formula & symmetry & system & functional & remark & result \\
\hline
AlIn₅N₄P₂ & P3m1 & uniaxial strain ε = -1% along [112̄0] & PET-OMat-S (machine-learned potential) & - & energy relative to the unstrained cell 0.502 meV/atom; uniaxial stress, positive in tension -0.847 GPa \\
HfMoO₈TiZr & P222 & uniaxial strain ε = -0.8% along [010] & DFT (r2SCAN) & - & net magnetic moment 0.2 μB per atom \\
Ir₂RhSe₈ & P1̄ & - & SCAN & - & density of states within about 0.4 eV of the Fermi level 0.348 states/eV per atom \\
IrPtGe2Si2 & R-3m & +2.4% biaxial strain in the (0001) plane & DFT (PBEsol) & doubtful & energy relative to the unstrained cell 9.940 meV/atom \\
Mo₂ReTe₈V & Imm2 & biaxially strained by -1% in the (010) plane & r2SCAN+rVV10 & doubtful & hole mass (harmonic mean over directions) 2.453 m_e \\
HfLa₂O₆Sr & R3̄ & - & hybrid DFT (HSE06) & - & theoretical smallest direct gap 5.863 eV; shear modulus (Hill average) 55.54 GPa; Young's modulus (Hill average) 140.8 GPa; elastic constant C11 219.2 GPa; elastic constant C12 95.82 GPa; elastic constant C13 39.26 GPa \\
C₁₄H₁₆Cu₂N₈S₄ & P1̄ & - & r2SCAN+D3(BJ) & - & lowest optical phonon at the zone centre (negative if imaginary) 53.57 cm⁻¹ \\
PdSi₃Zr₃ & C2/m & - & N12 & - & density of states within about 0.4 eV of the Fermi level 0.466 states/eV per atom \\